Calculated properties

thermal ALD of ZrAl3 on Al-terminated D023-ZrAl3(110) from Zr(CH3O)(MeCp)2(CH3), then Al(CH3)2Cl, then H2, doses: 10 Pa for 2 s then 100 Pa for 10 s then 100 Pa for 10 s, with 5 s purges by a mean-field microkinetic model on RPBE//rev-vdW-DF2 (worse than guessing on published processes) (remark: this model missed its lab check; the model has no sink for the precursor's carbon, so any that stays limits growth; no growth of ZrAl3; that may be false, as this functional puts deposition too far uphill) → net Al growth per cycle (100 °C) 0.00 atoms/nm², net Zr growth per cycle (100 °C) 0.00 atoms/nm²
thermal ALD of Ni2Al3 on Al-terminated Ni2Al3(10-11) from Ni(iPr-amd)2, then Al(CH3CH(CH2)CH3)3, doses: 10 Pa for 2 s then 100 Pa for 10 s, with 5 s purges, iPr-amd: N,N'-diisopropylacetamidinate by a mean-field microkinetic model on optB88-vdW//rev-vdW-DF2 (worse than guessing on published processes) (remark: this model missed its lab check; the precursor already loosens a ligand as it lands; the model has no sink for the precursor's carbon, so any that stays limits growth; saturation is unsure, as dense layers rebuild the surface; the cycles deposit an excess of the co-reactant's metal, with solid AlN favoured; the co-reactant alone keeps depositing its own metal) → net Al growth per cycle (300 °C) 1500 atoms/nm², net Ni growth per cycle (300 °C) 0.12 atoms/nm²
thermal ALD of CuAl on Al/Cu-terminated η2-CuAl(001) (axes b < c < a) from [Cu(iPr-amd)]2, then Al(N(CH3)2)3, then H2, doses: 10 Pa for 2 s then 100 Pa for 10 s then 100 Pa for 10 s, with 5 s purges, iPr-amd: N,N'-diisopropylacetamidinate by a mean-field microkinetic model on r²SCAN+rVV10//rev-vdW-DF2 (worse than guessing on published processes) (remark: this model missed its lab check; growth from the precursor alone may be false; the precursor already loosens a ligand as it lands; the model has no sink for the precursor's carbon, so any that stays limits growth; no growth of CuAl, with solid Al4C3 favoured; that may be false, as this functional puts deposition too far uphill; the co-reactant alone keeps depositing its own metal; not yet steady) → net Al growth per cycle (200 °C) 0.011 atoms/nm², net Cu growth per cycle (200 °C) 0.00 atoms/nm²